First-principles data

gas-phase reaction NbF5 + H2 → NbHF4 + HF; CCSD(T)//PBE0-D3(BJ) (remark: not checked against measurements); reaction enthalpy change, ΔH_rxn (298 K): 146.1 kJ mol⁻¹